Calculated properties

At the HSE06+rVV10 on r2SCAN+rVV10 geometries level, one Zr atom on a free-standing trigonal-prismatic (1H) MoSe2 monolayer with two adjacent Se top-bottom pairs missing (remark: not checked against measurements; leaving the opening costs more; at its deepest site the atom has taken the place of one Mo, which it pushed off) shows a barrier to pass through the sheet from its deepest site of 0.83 eV. At the r2SCAN+rVV10 level, single Ti atom on freestanding monolayer 1H-WS2 with one W and its six coordinating S atoms removed (remark: not checked against measurements; the empty opening is metastable; leaving the opening costs more) shows a barrier to pass through the sheet from its deepest site of 0.17 eV. At the rev-vdW-DF2 on r2SCAN+rVV10 geometries level, single Zr atom on freestanding 1T-PtS2 monolayer with one S vacancy in the top S layer (remark: not checked against measurements; assumes that the spin changes freely; at its deepest site the atom has taken the place of one Pt, which it pushed off; a lower state that displaces an atom of the sheet isn't counted) shows a barrier to pass through the sheet from its deepest site of 3.32 eV. At the rev-vdW-DF2 on r2SCAN+rVV10 geometries level, single cobalt adatom on suspended monolayer ZrS2 (1T polytype) without defects (remark: not checked against measurements; assumes that the spin changes freely) shows a barrier to pass through the sheet from its deepest site of 2.07 eV. At the HSE06+rVV10 on r2SCAN+rVV10 geometries level, one Ga atom on a free-standing octahedral (1T) HfS2 monolayer missing one S atom from the upper face and a nearest S atom from the lower face (remark: not checked against measurements; may not be converged; assumes that the spin changes freely) shows a barrier to pass through the sheet from its deepest site of 0.24 eV. According to HSE06+rVV10 on r2SCAN+rVV10 geometries, one Sc atom on a free-standing octahedral (1T) PtSe2 monolayer missing one Se atom from the upper face and a nearest Se atom from the lower face (remark: not checked against measurements; may not be converged; leaving the opening costs more; a lower state that displaces an atom of the sheet isn't counted) has a barrier to pass through the sheet from its deepest site of 0.60 eV.